compound; space group; system; functional; remark; result
B1 barium telluride; -; +3% (110) biaxial strain; PET-OMat-S (machine-learned potential); without LO-TO splitting; ω_max(Γ) 86 cm-1
monoclinic HgTl2PbCl4; C2/m, no. 12; -1% (100) biaxial strain; GW (G₀W₀@HSE06); -; theoretical energy gap 3.27 eV
Ni5SbTe2; I4/mmm; -; r2SCAN+rVV10; without LO-TO splitting; ω_max(Γ) 267 cm-1
tetragonal MgZr6Al; P4/mmm, no. 123; -; PET-OMat-S (machine-learned potential); -; "G_Hill 43.35 GPa; Young's modulus (Voigt–Reuss–Hill average) 111.1 GPa; elastic stiffness constant C11 128.2 GPa; elastic stiffness constant C12 61.33 GPa; elastic stiffness constant C13 64.78 GPa; elastic stiffness constant C33 123.1 GPa"
CaAg2TiS4; I-4; -; OFR2; -; hole eff. mass (directional harmonic avg.) 1.239 m_e
rhombohedral NaTlBa2Br6; R3, no. 146; -; r2SCAN; -; static εr 7.3
TiCrN2; P4/mmm; -; WC; doubtful: it includes the strain energy of another functional's geometry; alloy formation enthalpy from the Fm-3m parent compounds TiN and CrN -51.92 meV/atom
trigonal InGa2Al3Sb6; P3m1, no. 156; under 1 GPa pressure; HSE06; -; relative change in volume ΔV/V0 -1.799 %
trigonal TiSn3C4; P3m1, no. 156; -; PBEsol; -; "elastic stiffness constant C13 72.28 GPa; elastic stiffness constant C33 271.3 GPa; elastic stiffness constant C44 53.05 GPa; VRH Poisson's ratio 0.286; polycrystalline longitudinal sound velocity 6.216 km/s; polycrystalline shear wave velocity 3.404 km/s"
rhombohedral ordered Cd0.6Hg0.4S; R3m, no. 160; -3% strain applied along the [0001] axis; r2SCAN+D3(BJ); -; "strain energy Es 4.360 meV/atom; uniaxial stress σ (positive in tension) -1.786 GPa"
Zr2PdAu3Al2; P3m1; -; PBEsol; -; "electronic DOS in a window of about ±0.2 eV centered on the Fermi energy 0.518 states/eV per atom; G_Hill 60.43 GPa; Young's modulus (Voigt–Reuss–Hill average) 160.4 GPa; elastic stiffness constant C11 236.1 GPa; elastic stiffness constant C12 126.0 GPa; elastic stiffness constant C13 99.88 GPa"
BaZn2MgSi2O8; P-3; -; CAM-B3LYP; -; wavenumber of the lowest-lying optical phonon at the Brillouin zone centre (negative if imaginary) 113.2 cm-1
trigonal Mo2Al; P-3m1, no. 164; -; SevenNet-l3i5 (machine-learned potential); -; "elastic stiffness constant C44 21.96 GPa; VRH Poisson's ratio 0.431; polycrystalline longitudinal sound velocity 5.608 km/s; polycrystalline shear wave velocity 1.956 km/s; elastic Debye temperature θD 266.5 K"
tetragonal SnPbTe2; P4/mmm, no. 123; -; PBE0; -; theoretical energy gap 1.14 eV
orthorhombic B5N3AsP; Amm2, no. 38; -; r2SCAN; -; ΔHf -0.44 eV per atom
rhombohedral Ga3ScO6; R-3, no. 148; -; MACE-MPA-0 (machine-learned potential); -; wavenumber of the lowest-lying optical phonon at the Brillouin zone centre (negative if imaginary) 75.69 cm-1